Computed values

- CoCl2 (10-14) surface, reaction Co(PEt3)* + PEt3(g) → Co(PEt3)2* at a top Co atom (originally bonded to 5 Cl), 1.49 nm² slab cell: RPBE//r2SCAN+rVV10 (remark: not checked against measurements; another spin state is close in energy; crowded by its periodic images) reaction energy ΔE for taking up the ligand 0.19 eV
- BaF2(111), reaction Ba* + F* + Hacac(g) → Ba(acac)* + HF(g) at a top Ba atom (originally bonded to 7 F), 1.48 nm² cell: HSE06-D3(BJ)//r2SCAN+rVV10 (remark: not checked against measurements) reaction energy ΔE for taking up the ligand 0.19 eV
- ScF3(100) at its fivefold site, reaction Sc* + F* + HI(g) → ScI* + HF(g) at a top Sc atom (originally bonded to 5 F), 1.62 nm² slab cell: HSE06-D3(BJ)//r2SCAN+rVV10 (remark: not checked against measurements) reaction energy ΔE for taking up the ligand -0.10 eV
- chlorinated m-HfO2(-111) with 9.2 Cl/nm², reaction Hf* + Cl* + Hdmae(g) → Hf(dmae)* + HCl(g) (dmae = 2-dimethylaminoethoxide) at a top Hf atom (originally bonded to 4 O and 3 Cl), 1.31 nm² slab cell: RPBE//r2SCAN+rVV10 (remark: not checked against measurements; includes the strain of a crowded layer; may include a rearrangement of the surface) reaction energy ΔE for taking up the ligand -2.32 eV
- fivefold-coordinated site on the α-AlF3 (01-12) surface, reaction Al* + F* + C2H6(g) → Al(C2H5)* + HF(g) at a top Al atom (originally bonded to 5 F), 1.92 nm² slab cell: ωB97M-V//r2SCAN+rVV10 (remark: not checked against measurements; a state may be metastable) reaction energy ΔE for taking up the ligand 2.56 eV
- NiCl2(10-14) with one added NiCl2 unit, reaction Ni(acac)* + Cl* + Hacac(g) → Ni(acac)2* + HCl(g) at the added Ni atom (originally bonded to 4 Cl), 1.44 nm² cell: r2SCAN+rVV10 (remark: not checked against measurements) reaction energy ΔE for taking up the ligand -0.21 eV
- AgCl (100) surface, reaction Ag* + Cl* + Hacac(g) → Ag(acac)* + HCl(g) at a top Ag atom (originally bonded to 4 Cl), 1.81 nm² slab cell: r2SCAN+rVV10 (remark: not checked against measurements; the whole slab distorted, so it may not be the real surface) reaction energy ΔE for taking up the ligand 0.77 eV
- a-Al2O3 surface, F surface density 7.2 nm⁻², reaction Al(C2H5)2* + F* + C2H6(g) → Al(C2H5)3* + HF(g) at a top Al atom (originally bonded to 2 O and 2 F), 1.11 nm² slab cell: ωB97M-V//r2SCAN+rVV10 (remark: not checked against measurements; a state may be metastable; one patch of a glass that a learned potential made; the surface is metastable, as it has a lower form) reaction energy ΔE for taking up the ligand 3.40 eV
- amorphous ZrF4 model, reaction Zr(CH3)2* + F* + Al(CH3)3(g) → Zr(CH3)3* + AlF(CH3)2(g) at a top Zr atom (originally bonded to 6 F), 1.39 nm² slab cell: ωB97M-V//r2SCAN+rVV10 (remark: not checked against measurements; one site of one small amorphous model) reaction energy ΔE for taking up the ligand 0.87 eV
- surface-fluorinated bixbyite In2O3(111) (F coverage: 3.4 atoms/nm²), reaction In(C2H5)* + F* + C2H6(g) → In(C2H5)2* + HF(g) at a top In atom (originally bonded to 3 O and 3 F), 1.78 nm² slab cell: rev-vdW-DF2//r2SCAN+rVV10 (remark: not checked against measurements; a state may be metastable) reaction energy ΔE for taking up the ligand 2.88 eV
- HfF4(100) + 1 HfF4 unit, reaction HfCl2* + F* + SiCl4(g) → HfCl3* + SiFCl3(g) at the added Hf atom (originally bonded to 6 F), 1.52 nm² slab cell: ωB97M-V//r2SCAN+rVV10 (remark: not checked against measurements) reaction energy ΔE for taking up the ligand -0.20 eV
- SrF2 (111) surface, reaction Sr* + F* + Hacnac(g) → Sr(acnac)* + HF(g) (acnac = 4-iminopent-2-en-2-olate) at a top Sr atom (originally bonded to 7 F), 1.29 nm² slab cell: rev-vdW-DF2//r2SCAN+rVV10 (remark: not checked against measurements) reaction energy ΔE for taking up the ligand 0.97 eV